clean Si(001)-2×1, band of the wag of AsH2 bonded to Ge (one mode per cell) at the reacting site after the step AsH3(g) → AsH2* + H* (at neighbouring atoms of two dimers in one row (bare Ge and bare Ge)), 2.4 nm² cell | rev-vdW-DF2 (remark: not checked against measurements; the product may have lower forms) | IIR per cell (E ⊥ surface) 4.4 km/mol